Computed values

Be3GaAsTe3 (space group R3m) was studied in r2SCAN+rVV10, where its net magnetization equals 0.00 μB per atom.
tetragonal Ba₂F₂Te (space group I4/mmm) was studied in r2SCAN+rVV10, where its net magnetization equals 0.00 μB per atom.
Within an optimally tuned hybrid with spin-orbit coupling, orthorhombic sodium germanate (Na₂GeO₃) (space group Cmc2₁) is found to have a calculated energy gap of 6.83 eV.
In the lab, LiBH4 (Pnma) shows a formation enthalpy of -190.46 kJ/mol (single crystal, 298.15 K, solution calorimetry). Within r²SCAN, monoclinic lithium borohydride (LiBH₄) (space group P2₁) is found to have an E_f of -0.35 eV per atom.
Within r²SCAN, Cu2MgTcO4 (space group C2/c) is found to have a net magnetization of 0.00 μB per atom.
Tl6GeI10 (space group P-31c) was studied in r2SCAN+rVV10, where its theoretical density equals 6.84 g cm⁻³, its E_compound − E_competing phases equals 7 meV atom⁻¹ and its cohesive energy equals 2.52 eV per atom.
Within HSE, orthorhombic Cl₃HfN₃Ti₂ (space group Pmmn) is found to have a calculated minimum direct band gap of 1.97 eV.
monoclinic Mg(ClO₄)₂·4H₂O (space group C2/m) was studied in DD-RSH-CAM, where its calculated bandgap difference (lowest direct − fundamental, DD-RSH-CAM) equals 0.12 eV.
rhombohedral Cl₆I₃Mo (space group R3̄) was studied in r2SCAN+U+rVV10, where its atomic volume equals 30.9 Å³ per atom.
Within r2SCAN+U, FeCrO(PO4) (space group C2/c) is found to have an E_f of -2.27 eV per atom.
Within r²SCAN, orthorhombic lithium orthoantimonate (Li₃SbO₄) (space group Cmcm) is found to have an E_f of -1.94 eV per atom.
orthorhombic magnesium manganese arsenide MgMn₅As₄ (space group Aea2) was studied in r²SCAN, where its net magnetization equals 0.00 μB per atom.
rhombohedral AsPrTeTh (space group R3m) was studied in r2SCAN+rVV10 (remark: 4f moments left out), where its net magnetization equals 0.00 μB per atom.
Within HSE, RbCuSe (space group P63/mmc) is found to have a calculated minimum direct band gap of 1.23 eV, a theoretical density of 4.74 g cm⁻³ and an E_compound − E_competing phases of 40 meV atom⁻¹.
monoclinic magnesium bromate (Mg(BrO₃)₂) (space group P2₁/c) was studied in r²SCAN, where its theoretical density equals 3.52 g cm⁻³, its E_compound − E_competing phases equals 131 meV atom⁻¹ and its cohesive energy equals 2.92 eV per atom.
tetragonal potassium thallium selenide K₂Tl₈Se₅ (space group I422) was studied in HSE, where its calculated minimum direct band gap equals 0.51 eV.